[r²SCAN] HfTiSi2(010) slab (#11), slab thickness = 7.4 Å: WF = 3.75 eV